Simulation summary

Within DFT-r2SCAN, a neutral O interstitial in zinc-blende GaBi in F-43m (32-atom cell) (remark: doubtful) is found to have an electronic density of states near the Fermi level (within about 0.4 eV) of 0.201 states/eV per atom.
Within DFT-r2SCAN, Cd2Zn2Te3Se in R3m (remark: doubtful: it includes the strain energy of another functional's geometry) is found to have an E_f of -0.53 eV per atom.
Within DFT-PBEsol, the (101) face of AgO (silver(II) oxide) in P4_2/mmc (slab thickness = 11.1 Å) is found to have an average nearest-neighbor distance of 2.065 Å, a film thickness measured between the outermost atomic centers of 9.369 Å and a min. internuclear distance of 2.034 Å.
Within r2SCAN+rVV10, a 2D sheet of WPI in P6_3mc (1 ML) is found to have an electronic density of states near the Fermi level (within about 0.2 eV) of 0.511 states/eV per atom.
A neutral S self-interstitial (S_i) in ordered SnS1.5Se0.5 in P-1 (24 atoms per supercell) was studied in PBE+D3(BJ), where its maximum change in position of a host atom equals 1.463 Å.
Within WC, a neutral Co vacancy defect (Vac_Co) (site 1 of 2) in LiCo3O6 in C2/m (pure-element reservoirs, 30-atom supercell) (remark: doubtful: it includes the strain energy of another functional's geometry) is found to have a defect formation energy of 4.05 eV.
Within DFT-HSE06, Fe incorporated on the Mn sublattice (Fe_Mn) in β-manganese pyrovanadate in C2/m (site fraction 1/6) (remark: not the ground state) is found to have a theoretical HOMO-LUMO gap of 0.979 eV, a net spin magnetic moment per cell of 29 μ_B and a maximum local spin moment of 4.065 μ_B.
ordered Mo0.25W0.75S3 in P4 was studied in rev-vdW-DF2, where its CBM effective mass equals 0.39 m0.
Within DFT (LDA), a neutral Pb vacancy defect (Vac_Pb) in PbTe (lead telluride) in I4/mmm (+1% biaxial strain in the (001) plane, 32-atom supercell) is found to have a maximum local spin moment of 0.000 μ_B.
Within DFT-PBE, a neutral N vacancy defect (Vac_N) (site 3 of 6) in InGa2N3 in P3m1 (pure-element reservoirs, 36-atom supercell) is found to have a defect formation energy of 2.52 eV.
Within DFT-PBE, a neutral W vacancy (next to 6 Se) in WMoSe3Te in P3m1 (36-atom cell) is found to have a net spin magnetic moment per cell of 0.000 μ_B and a maximum local spin moment of 0.000 μ_B.
Within vdW-DF-cx, CdCl2 (cadmium chloride) in R-3m is found to have a CBM effective mass of 0.36 m0.
Within rev-vdW-DF2, a (11-20)-oriented GeSiCSn surface in P3m1 (slab thickness = 3.7 Å) is found to have a valence band maximum below the vacuum level of 4.61 eV.
Within DFT-PBEsol, Sn2Ge2SeS2Te in Pm is found to have a hole effective mass (harmonic mean over directions) of 0.393 m0.
Within DFT-PBE, LaTiSi2 in Pmn21 is found to have an electronic density of states near the Fermi level (within about 0.2 eV) of 0.681 states/eV per atom.
Within r2SCAN+rVV10, MoGeSi in Fdd2 (remark: doubtful: it includes the strain energy of another functional's geometry) is found to have an E_f of -0.17 eV per atom.